DFT results

Formula	Space group	Method	Minimum germanium–oxygen bond distance d_min [Å]	Minimum thulium–oxygen bond distance d_min [Å]	Minimum sodium–oxygen bond distance d_min [Å]
NaTmGeO4	Pnma	r2SCAN	1.73	2.17	2.34